Calculated properties

Crystal	Case	Theory	Remark	A$_{iso}$(⁶⁹Ga) [MHz]	⁶⁹Ga anisotropic hyperfine parameter b (A∥ = a + 2b) [MHz]
gallium nitride	complex formed by a magnesium substitutional on gallium and a lithium substitutional on gallium, charge -1, spin 1, about Cs symmetry, nucleus: Ga with 4 N at 1.95 Å, 5.99 Å from the atom with the most spin	HSE06	the isotropic part lacks core polarization	-5.67	0.26